At the rev-vdW-DF2 level, a vacancy of W beside O on Se's site in free-standing monolayer 2H-WSe2 (remark: not checked against measurements) shows a binding energy (positive if they attract) (between neutral defects) of 0.34 eV.

According to r2SCAN on r2SCAN+rVV10 geometries, a surface O atom (bonded to H and Si, and to B of the adsorbate; donating an H bond to O; 0.1 Å below the adsorbate-free surface's top heavy atom) beside intact adsorbed BF3 on α-quartz SiO2(0001) with 9.7 geminal silanols per nm² (coverage 0.70 per nm²) has a Bader charge of O (ground state) of -1.54 e and a Bader charge of O (with the core hole, counting its charge) of -0.91 e.

At the ωB97M-V/SMD//B3LYP-D4 level, aqueous Al-O scission with Cl⁻ as the etching species (Al(OH)2(H2O)-OAl(OH)2(H2O) cluster for Al2O3) (explicit solvation by 3 further H2O, 1 mol dm⁻³ etchant, mechanism in which the metal first coordinates the new ligand) (remark: this method missed its lab check; the metal has fewer neighbors than in many solids, so may react far more easily than its film; the metal may hold too few waters; ωB97M-V's barriers on metals are below measured ones; forms with a further bridge, which can be much lower, were left out) shows a gas-phase electronic part of the Gibbs energy barrier at 25 °C of 41.6 kJ/mol, a continuum solvation part of the Gibbs energy barrier at 25 °C of -1.0 kJ/mol, a zero-point part of the Gibbs energy barrier at 25 °C of -0.8 kJ/mol, a thermal enthalpy part of the Gibbs energy barrier at 25 °C of -1.7 kJ/mol and an entropic (-TΔS) part of the Gibbs energy barrier at 25 °C of 3.8 kJ/mol.

At the DD-PBE0 on HSE06 geometries level, Hg_Ga in IGZO (InGaZnO4) [P2/m] (Ga and Zn ordered in rows, charge 0, spin 1/2, about Cs symmetry, nucleus: O with 1 Hg at 2.09 Å and 3 In at 2.19 to 2.22 Å, 4.27 Å from the atom with the most spin) shows an isotropic ¹⁷O hyperfine coupling a of -32.1 MHz, an axial ¹⁷O hyperfine coupling b (A∥ = a + 2b) of -25.6 MHz, a quadrupole coupling eQVzz/h of ¹⁷O of -5.37 MHz and a net spin on the atom (in its Voronoi cell) of 0.150 electrons.

According to CCSD(T)//ωB97X-D3(BJ), H⁺ fragment ion production via e⁻ + SiH2(SH) → SiH(SH) + H⁺ + 2e⁻ in the gas phase (remark: not checked against measurements) has a thermochemical threshold energy at 0 K of 15.87 eV.

At the CCSD(T)//PBE0-D3(BJ) level, the gas-phase reaction Zr(MeCp)2Me(OMe) + HF → Zr(MeCp)MeF(OMe) + MeCpH (remark: not checked against measurements) shows a reaction enthalpy at 298 K of -18.8 kJ/mol.

According to optB88-vdW on rev-vdW-DF2 geometries, an ordered monolayer of the phosphonic acid C11H25O3P (R-PO(OH)2 → RPO3H* + ½ H2, R = undecyl) on bare (0001)-oriented cobalt surface (areal density 4.76 nm⁻², 1-molecule supercell) (remark: not checked against measurements; noisy by about 0.05 eV) has a work function of the uncoated surface of 5.24 eV.

According to r2SCAN+rVV10, wurtzite AlN co-doped with Be (4.17% of cation sites) and Hf (4.17% of cation sites) (zero stress, single Al44Be2Hf2N48 SQS, homogeneous polarization switching via the nonpolar h-BN-like phase) has a volume per cation site (at the transition state) of 19.73 Å³, a c/a ratio (at the transition state) of 1.290 and a calculated band gap (at the transition state) of 3.48 eV.

According to RPBE on rescaled r2SCAN geometries, a free-standing 2.39 nm thick (0001) film of MoP [P-6m2] (15 atomic layers, both faces Mo-terminated) has a density of states at the Fermi level of 0.556 states/(eV atom).

At the RPBE level, tungsten disilicide (WSi2) [I4/mmm] (C11b phase, pure shear stress on the (010) plane in the [100] direction) (remark: not checked against measurements; in r2SCAN an instability sets in before the peak) shows an engineering shear strain at the peak stress of 28 %.

At the r2SCAN+rVV10 level, HNEt2 adsorbed on Ru(0001), with a full layer of H in fcc hollows (non-dissociative adsorption, θ = 0.99 nm⁻²) shows a shortest bond from adsorbate N to surface Ru of 2.73 Å, a largest change in C-N bond length on adsorption of 0.018 Å and a largest change in C-H bond length on adsorption of -0.012 Å.

At the r²SCAN level, amorphous Ru50Ta50 (without spin) (remark: a learned potential made the glass) shows a mean Bader charge of Ru of -1.00 e and a mean Bader charge of Ta of 1.00 e.

At the r2SCAN+rVV10 level, the removal of one surface atom as H2O(g) on hydroxylated bixbyite In2O3(111) (3.4 bridging OH/nm²) after adsorption of 3.4 HF/nm² (surface area of 1.78 nm² per cell) (remark: not checked against measurements; a rebuilt layer, which a real surface needn't reach; an upper bound) shows a removal energy (at the easiest site found, with any ligands taken from the surface) of 1.48 eV.

According to HSE06 on r2SCAN geometries, InGaZnO4 (R3m) containing 1.4×10²¹ cm⁻³ of Zr_Zn defects (11.1% of Zn sites) (Ga/Zn layer-ordered crystal, periodic neutral dopants, pristine r2SCAN cell, no SOC) (remark: not checked against measurements) has a shift of the valence band edge on doping (aligned at the host's cores) of -0.193 eV, a spectral weight kept by the valence band edge of 57 %, a share of the valence band edge on Zr of 0.2 %, a shift of the conduction band edge on doping (aligned at the host's cores) of -0.291 eV, a spectral weight kept by the conduction band edge of 98 % and a share of the conduction band edge on Zr of 0.7 %.

According to RPBE//rev-vdW-DF2, CH3C(CH2)OH(ads) → CH3C(CH)OH(ads) + H(ads) on RhAl(110) with mixed Al/Rh termination has an activation barrier from the adsorbed reactant of 0.56 eV and an energy of the transition state relative to the gas-phase reactant of 0.53 eV.

According to transition-state theory on optB88-vdW//r2SCAN+rVV10, the reaction TiCl4 → TiCl3* + Cl* on bare TiN(100) (1.16 nm² cell, gas at 10 Pa) (remark: r2SCAN+rVV10 missed its lab check on sticking probabilities; a structure isn't fully relaxed; the path was followed in a higher electronic state; the product can fall back, so it assumes a further step that takes 1 s) has a log10 of the net rate per site in s⁻¹, ignoring competing reactions (150 °C) of -11.1, a log10 of the net rate per site in s⁻¹, ignoring competing reactions (250 °C) of -8.7, a log10 of the net rate per site in s⁻¹, ignoring competing reactions (350 °C) of -7.1 and a log10 of the net rate per site in s⁻¹, ignoring competing reactions (450 °C) of -6.0.

According to ωB97X-D3(BJ), the gas-phase formation of Ga(SiH3)F2 and SiH3F from GaF3 and Si2H6 by silylation has a Ga-Si distance (new bond in the first product) of 2.37 Å, a Ga-Si Mayer bond order (new bond in the first product) of 0.96, a Hirshfeld charge on the Ga in the first product of 0.57 e, a Si-F distance (new bond in the second product) of 1.61 Å, a Si-F Mayer bond order (new bond in the second product) of 1.06 and a Hirshfeld charge on the Si in the second product of 0.43 e.

At the r2SCAN+rVV10 level, GaMe3 adsorbed on chlorinated rutile TiO2(110), with 2.6 terminal Cl and 2.6 bridging Cl per nm² (non-dissociative adsorption, θ = 0.87 nm⁻²) (remark: not checked against measurements; depends on the slab's thickness; at best metastable, as a reacted form is lower in r2SCAN+rVV10) shows an adsorption energy (negative if bound) of -0.91 eV.

At the r2SCAN+rVV10 level, F2 adsorbed on Si0.5Ge0.5(100)-(2×1), with one H on each dimer atom (coverage 0.82 per nm², reacted: split into 2 × F (on Si), 1 F-F bond opened) (remark: one random arrangement of the alloy) shows a net Bader charge on the adsorbate's original atoms of -1.77 e and a vacuum level shift on adsorption of 0.19 eV.

At the HSE06-D3//r2SCAN+rVV10 level, NMe3 adsorbed on Si(100)-(2×1), with one Cl on each dimer atom (coverage 0.85 per nm², intact) (remark: not checked against measurements) shows an adsorption energy (negative if bound) of -0.28 eV.

According to r²SCAN, Ge on Si's site in CoSi2 [Fm-3m] (remark: not checked against measurements) has a formation energy relative to that of Ge's most stable site (extreme Co-rich limit, where a native defect costs no energy) of 0.00 eV, a formation energy relative to that of Ge's most stable site (extreme Si-rich limit, where a native defect costs no energy) of 0.22 eV and a formation energy relative to that of Ge's most stable site (chemical potentials midway between their two extremes) of 0.00 eV.

At the DD-RSH-CAM level, N_i in α-alumina [R-3c] (remark: a lower state may be missing; a further charge may be stable; this method missed its lab check) shows a highest stable charge of 3 e.

According to CCSD(T)//ωB97X-D3(BJ), the gas-phase ion-pair formation e⁻ + SnMe2Br2 → SnMeBr2⁻ + CH3⁺ + e⁻ (remark: not checked against measurements) has a thermochemical threshold energy at 0 K of 9.47 eV.

According to r²SCAN, an In atom (bonded to 6 O at 2.15 to 2.47 Å) in amorphous oxide of In and Ga in the atomic ratio 3:1 (non-defective cell, melt-quench realization 1) (remark: such values missed their lab check, which had only other elements; a learned potential made the glass) has a quadrupole coupling C_Q of ¹¹⁵In of 203 MHz and a field-gradient asymmetry η of 0.18.